{"compound": "Sc2S2Se", "space_group": "Immm, #71", "system": "applied [001]–[100] shear of +3%", "method": "DFT (r2SCAN)", "energy relative to the unstrained cell [meV/atom]": 2.993, "shear stress [GPa]": 1.394}